Computed values

| Formula | Symmetry | System | experiment | Functional | Remark | Surface formation energy [J m⁻²] |
|---|---|---|---|---|---|---|
| MoP2 (100) surface | C2/m | 14.9 Å film | - | DFT (LDA) | doubtful: it includes the strain energy of another functional's geometry | 1.90 |
| WRu (11-20) surface | R-3m | 8.3 Å film | - | PET-OMat-S (machine-learned potential) | - | 2.66 |
| delafossite CuInO2 | R-3m | (11-20) surface, 8.3 Å film | - | PET-MAD-S 1.6 (machine-learned potential) | - | 1.09 |
| beta-Si3N4 | P63/m | (0001) surface, 7.3 Å film | Si3N4 (phase not stated): mean surface energy 1.8 J/m² (clean powder surface) | PBE+D3(BJ) | - | 3.18 |
| Y2O3 (0001) surface | R-3c | 5.1 Å film | Y2O3 (cubic, Ia-3): mean surface energy 1.66 J/m² (surface enthalpy) | DFT-PBE | - | 1.26 |
| LiBeIrCu (110) surface | F-43m | 3.9 Å film | - | SevenNet-l3i5 (machine-learned potential) | - | 1.22 |
| Ga4AlAs4Sb (010) surface | Cm | 4.1 Å film | - | r2SCAN+rVV10 | doubtful: it includes the strain energy of another functional's geometry | 0.67 |
| TiHfCN (11-20) surface | R3m | 9.4 Å film | - | DFT-r2SCAN | - | 3.35 |
| CoAu (110) surface | P4/mmm | 9.8 Å film | - | PET-OMat-S (machine-learned potential) | - | 1.34 |
| rocksalt HfN (001) surface | Fm-3m | 4.5 Å film | - | DFT-PBEsol | - | 1.77 |
| WMoSi4 (100) surface | C2/m | 15.7 Å film | - | DFT-PBE | - | 2.41 |
| GaAlSb2 (010) surface | Pmc21 | 7.5 Å film | - | DFT-r2SCAN | - | 0.56 |